DFT results

formula  space group  observed  theory  formation energy [eV atom⁻¹]
Cs2RbNpO5  P4/mmm  -  r²SCAN  -2.36
BN  Imm2  BN (hexagonal, P63/mmc): formation enthalpy -254.4 kJ/mol (298 K)  r²SCAN  -1.30
cubic MoCoBa2O6  No. 225  -  r2SCAN+U  -2.50
monoclinic Hg2IBr3  No. 4  -  r2SCAN+rVV10  -0.49
cubic GaTc2Ti  No. 225  -  r²SCAN  -0.30
AgMoF8  P31c  -  r2SCAN+U  -2.11
Zr3Pt4Sb4  P-43m  -  r²SCAN  -0.99
Ba2Cu2Te2Se  R-3m  -  GGA-PBE  -1.06
SrTa2O6  C2/m  -  GGA-PBE  -2.99
cubic Pt3Ba2K2  No. 199  -  r²SCAN  -0.43
Ra2PbO4  Pbam  -  r²SCAN  -2.00
Hf3MnIr2  Cmmm  -  r²SCAN  -0.73
triclinic Li4TeO5  No. 2  -  HSE06  -1.79
orthorhombic Cs10Br3Cl7  No. 65  -  GGA-PBE  -1.89
orthorhombic SrBaK2As2  No. 31  -  r2SCAN+rVV10  -1.00
orthorhombic Sr3P2N3  No. 64  -  r²SCAN  -1.12